DFT results

Crystal	Symmetry	Case	Functional	Theoretical E$_{g}$ [eV]
Y2ZrP3	I4/mmm	-1% biaxial strain in the (001) plane	r2SCAN+SOC	0.00